DFT results

We ran r2SCAN on tetragonal Hf2TiIn (P4/mmm) and found that its unscreened plasma energy of free electrons is 2.39 eV, its least unscreened plasma energy over polarisations is 1.99 eV, its lowest plasmon is 15.58 eV, its sunlight absorbed by an opaque piece is 47 %, its daylight through a 10 nm film is 27 % and its width of hyperbolic range is 0.00 eV.
When IrI3 (C2/m) is calculated with r²SCAN+rVV10, the mean electron effective mass is 1.70 m_e.
We ran r²SCAN+U+rVV10 on tetragonal K3Mn2Cl7 (I4/mmm) and found that its bulk modulus is 29 GPa.
We ran r²SCAN+rVV10 on triclinic GeB2O5 (P1) and found that its mean Bader basin volume (Ge) is 7.8 Å³, its mean Bader basin volume (B) is 1.5 Å³ and its mean Bader basin volume (O) is 17.0 Å³.
When monoclinic Rb2Ag2CaBr6 (C2/m) is calculated with r²SCAN+rVV10, the electron mass (at 5° from the normal to the ab plane) is 0.51 m_e and the electron mass (across that direction) is 0.37 m_e.
In the lab, FeP4 (monoclinic, P21/c) shows a band gap of 0.32 eV (300 K, thermal gap, twice the resistivity activation energy, resistivity vs temperature). When monoclinic FeP4 (P21/c) is calculated with HSE06, the theoretical least direct gap is 1.83 eV and the theoretical band gap with spin-orbit coupling is 1.39 eV.
When Lu3Mg2CrS8 (R-3m) is calculated with HSE06, the theoretical least direct gap is 2.74 eV.
We ran r²SCAN + SOC on monoclinic Y(NO3)3 (P21/c) and found that its valence spin splitting is 0.00 meV, its valence spin splitting coefficient α is 0.00 eV Å, its conduction spin splitting is 0.00 meV and its conduction spin splitting coefficient α is 0.00 eV Å.
We ran r2SCAN on orthorhombic CaFeB4 (Pbam) and found that its states at the Fermi level per eV per atom of its element (Ca 3d) is 0.007, its states at the Fermi level per eV per atom of its element (Fe 3d) is 0.057 and its states at the Fermi level per eV per atom of its element (B 2p) is 0.012.
We ran r²SCAN+U on triclinic NaCrHf2F11 (P-1) and found that its other spins edge below the valence band top is 4.82 eV and its other spins edge above the conduction band bottom is 0.72 eV.
We ran r2SCAN on Nb5GeB2 (I4/mcm) and found that its states at the Fermi level per eV per atom of its element (Nb 4d) is 0.50, its states at the Fermi level per eV per atom of its element (Ge 4s) is 0.012, its states at the Fermi level per eV per atom of its element (Ge 4p) is 0.051 and its states at the Fermi level per eV per atom of its element (B 2p) is 0.096.
We ran r2SCAN on tetragonal Sc5Co4Ni (P4/mmm) and found that its reflectance (450 nm) is 48 %, its reflectance (550 nm) is 42 %, its reflectance (633 nm) is 42 % and its reflectance (650 nm) is 42 %.